Computed values

| compound | space group | system | functional | remark | result |
|---|---|---|---|---|---|
| N on O's site in amorphous In-Ga-Zn oxide (In:Ga:Zn = 1:1:2) | - | at an O site originally bonded to Ga at 1.92 Å, Zn at 1.94 Å, Zn at 2.03 Å, In at 2.20 Å | HSE | a learned potential made the glass; not checked against measurements, and a related check on crystals missed; a single hole may be bound too weakly; one site in one model | effective electron correlation energy (U) -0.14 eV |
| a free-standing (010) film of 4 cation layers cut from non-polar orthorhombic (Pbcn) Hf0.5Zr0.5O2 | - | indexed on a 4.9 × 5.7 × 5.2 Å cell, Hf and Zr in alternate planes, bare | r²SCAN+rVV10 | this method missed its lab check | relaxation of the metal-layer spacing d_1,2 compared with the bulk crystal (first layer on the side with the higher vacuum energy level) -2.0 %; relaxation of the metal-layer spacing d_2,3 compared with the bulk crystal (first layer on the side with the higher vacuum energy level) -0.8 %; relaxation of the metal-layer spacing d_3,4 compared with the bulk crystal (first layer on the side with the higher vacuum energy level) -2.7 % |
| AlNi | Pm-3m | isotropic in-plane tensile strain, (111) orientation, out-of-plane lattice spacing optimized | r²SCAN | - | ε<sub>zz</sub> at ε<sub>xx</sub> = ε<sub>yy</sub> = 0.8% -0.4 %; ε<sub>zz</sub> at ε<sub>xx</sub> = ε<sub>yy</sub> = 2% -0.9 %; ε<sub>zz</sub> at ε<sub>xx</sub> = ε<sub>yy</sub> = 4% -1.6 %; ε<sub>zz</sub> at ε<sub>xx</sub> = ε<sub>yy</sub> = 6% -2.2 %; ε<sub>zz</sub> at ε<sub>xx</sub> = ε<sub>yy</sub> = 8% -2.7 % |
| Si<sub>0.5</sub>Ge<sub>0.5</sub>(100) passivated with OH on the Si end and H on the Ge end of every dimer, switching sides from one dimer to the next in the row | - | surface O atom (bonded to Si, and to Hf of the adsorbate; level with the adsorbate-free surface's top heavy atom) beside the adsorbed product of the step O-H* + HfCl4 → O-HfCl3* + HCl, θ = 0.82 nm⁻² | HSE06 ΔSCF on r²SCAN+rVV10 geometries | its lab check passed, but had no case like this; one random arrangement of the alloy; the product may have lower forms | O 1s binding energy (referenced to the vacuum level of the adsorbate-free surface, calibrated to one measured line) 536.12 eV |